DFT results

tetragonal Hg2GeTe4 (space group #82), start: r²SCAN, carriers: electrons by G0W0 from r2SCAN, with spin-orbit coupling where it matters, averaged at 300 K, over all directions -> mean G₀W₀ electron effective mass 0.09 m_e
orthorhombic Cu2SiTe3 (space group #58), temperature: 900, bands: hse06, carriers: holes, doping: 19 by perturbation theory (r2SCAN) -> ion-clamped dielectric constant passed to AMSET 11.8
Se2S (space group P21/c) by r2SCAN -> magnetic moment 0.00 Bohr magnetons per atom
rhombohedral Zr7NbW (space group #146), (11-23)-oriented surface by r2SCAN -> γ_surf 1.77 J m⁻²
rhombohedral HgTiO3 (mercury titanate) (space group #161) by r2SCAN+rVV10 -> E_form -2.16 eV atom⁻¹
rhombohedral Sr6Nb7O21 (space group #148) by r2SCAN+rVV10 -> mass density 5.58 g cm⁻³, energy above the lowest-energy combination of other phases 1 meV atom⁻¹, cohesion energy 6.67 eV atom⁻¹, density of states at the Fermi level 0.22 per eV per atom
In4AsP3 (space group Pmn21) by G0W0 with spin-orbit coupling -> calculated band-gap energy 1.18 eV
orthorhombic Ac2Ti2O7 (space group #74) by HSE06 -> calculated band-gap energy 4.17 eV